| crystal | space group | method | remark | bulk modulus B [GPa] |
|---|---|---|---|---|
| ScIn2Ga3N6 | Cm | PET-OMat-S (machine-learned potential) | - | 141 |
| In2B2As3P | Fmm2, no. 42 | MACE-MPA-0 (machine-learned potential) | doubtful: it relaxed to a cell whose proportions differ from the given one's by over 8% | 67 |
| SiGe3C4 | P-43m, no. 215 | PBEsol | - | 195 |
| InGaP2 (indium gallium phosphide) | Cm, no. 8 | PBE | - | 67 |
| CdCoO2 | R-3m | PET-OMat-S (machine-learned potential) | - | 140 |
| LiCo2 intermetallic | P63/mmc, no. 194 | MACE-MPA-0 (machine-learned potential) | - | 97 |
| BaSrZrRuO6 | F-43m, no. 216 | MACE-MPA-0 (machine-learned potential) | - | 162 |
| VCoSi | F-43m | PBE | - | 193 |
| Cd3ZnSeSTe2 | Cm, no. 8 | PBEsol | - | 50 |
| Ga4TaNb3O16 (gallium tantalum niobium oxide) | I-42m, no. 121 | MACE-MPA-0 (machine-learned potential) | - | 168 |
| CdHg2ZnS4 (cadmium mercury zinc sulfide) | Cm, no. 8 | MACE-MPA-0 (machine-learned potential) | - | 52 |
| TaNb | Pm-3m | vdW-DF-cx | - | 198 |
| Al5Sb2P2As | C2, no. 5 | MACE-MPA-0 (machine-learned potential) | - | 73 |
| Mn2ZnAl intermetallic | P4/mmm, no. 123 | PBEsol | - | 133 |
| AlIn3N4 (aluminum indium nitride) | P-43m, no. 215 | PET-OMat-S+D3(BJ) (machine-learned potential) | - | 142 |
| HfTa2C3 (hafnium tantalum carbide) | Immm, no. 71 | PET-OMat-S (machine-learned potential) | - | 286 |
| In4P3Sb | I-42m | MACE-MPA-0 (machine-learned potential) | - | 60 |
| Cd3ZnS2Te2 | Cmm2, no. 35 | Stillinger-Weber (force field) | - | 57 |
| In6AlBN2P6 | Imm2, no. 44 | PBE | - | 79 |
| TiMoC (titanium molybdenum carbide) | P3m1, no. 156 | PET-OMAD-S (machine-learned potential) | - | 209 |
| FeCoPtNi9 | P3m1 | PET-OMat-S (machine-learned potential) | - | 189 |
| MgBe3O4 (magnesium beryllium oxide) | P3m1, no. 156 | PBE | - | 170 |
| CdZn5S3Se3 | P3m1, no. 156 | PBEsol | - | 68 |
| Mg2AuCd intermetallic | Fm-3m, no. 225 | MACE-MPA-0 (machine-learned potential) | - | 58 |
| CoIr intermetallic | P4/mmm, no. 123 | PET-OMat-S (machine-learned potential) | - | 221 |
| La4Pt4Bi3Sb (lanthanum platinum bismuth antimonide) | P-43m, no. 215 | PBEsol | - | 90 |
| Al3PAs2 | P3m1, no. 156 | PET-OMat-S (machine-learned potential) | - | 72 |
| MnCrIr6Si8 (manganese chromium iridium silicide) | R3, no. 146 | PET-OMat-S (machine-learned potential) | - | 136 |
| CaPbB4C4 | I422, no. 97 | SevenNet-0 (machine-learned potential) | - | 102 |
| TaNbAsP | Imm2, no. 44 | MACE-MPA-0 (machine-learned potential) | - | 201 |
| GaAlO3 (gallium aluminum oxide) | R32, no. 155 | SevenNet-l3i5+D3(BJ) (machine-learned potential) | - | 221 |
| In4SnGeSi2O14 | Cm, no. 8 | SevenNet-l3i5 (machine-learned potential) | - | 112 |